DFT results

Crystal & Case & Method & Result \\
\hline
the reactant complex of the gas-phase silylation Cu(dmap)2 + SiH2Cl2 → Cu(SiHCl2)(dmap) + Hdmap & doublet; Hdmap: 1-dimethylamino-2-propanol, dmap: 1-dimethylamino-2-propoxide & ωB97X-D3(BJ) & Cu–O separation for the bond that undergoes scission in the reaction 2.00 angstrom; Mayer bond order for the copper–oxygen bond that undergoes cleavage in the reaction 0.85; H–Si separation for the bond that undergoes scission in the reaction 1.47 angstrom; Mayer bond order for the hydrogen–silicon bond that undergoes cleavage in the reaction 0.95; Cu–Si distance (bond formed in the reaction) 3.24 angstrom; Cu-Si Mayer bond order (bond formed by the reaction) 0.02 \\
the transition state of the gas-phase ligand exchange Cu(P(CH3)3)(acac) + BH3 → CuH(P(CH3)3) + BH2OC(CH3)(CHC(CH3)(O)) & singlet path; acac: acetylacetonate & ωB97X-D3(BJ) & Cu-O distance (breaking bond) 2.66 angstrom; bond order (Mayer) of the Cu–O bond undergoing cleavage 0.04; B-H distance (breaking bond) 3.68 angstrom; bond order (Mayer) of the B–H bond undergoing cleavage 0.00; Cu···H separation in the nascent bond 1.55 angstrom; Mayer bond order of the forming Cu-H bond 0.98 \\
reactant complex of the gas-phase protolysis Cu(dmap)2 + CH3CH(CH3)OH → Cu(CH3CH(CH3)O)(dmap) + Hdmap & doublet; Hdmap: 1-dimethylamino-2-propanol, dmap: 1-dimethylamino-2-propoxide & ωB97X-D3(BJ) & Cu–O separation for the bond that undergoes scission in the reaction 1.89 angstrom; Mayer bond order for the copper–oxygen bond that undergoes cleavage in the reaction 1.05; H–O separation for the bond that undergoes scission in the reaction 0.99 angstrom; Mayer bond order for the hydrogen–oxygen bond that undergoes cleavage in the reaction 0.90; Cu–O distance (bond formed in the reaction) 3.97 angstrom; Cu-O Mayer bond order (bond formed by the reaction) 0.00 \\